Simulation summary

| formula | system | theory | remark | result |
|---|---|---|---|---|
| initially clean Al(111) after adsorption of 3.6 F atoms per nm² | reaction F(g) → F(surface), 0.83 nm² surface cell | r2SCAN+rVV10 | this method missed its lab check; a rebuilt layer, which a real surface needn't reach | mean reaction energy (from zero up to this coverage) -5.25 eV |
| initially bare bixbyite In2O3(111), after replacing 6.8 O per nm² by S | reaction O(surface) + H2S(g) → S(surface) + H2O(g), 1.78 nm² surface cell | rev-vdW-DF2//r2SCAN+rVV10 | not checked against measurements | mean reaction energy (from zero up to this coverage) -0.81 eV; mean reaction energy (from 5.1 per nm² up to this coverage) -0.32 eV |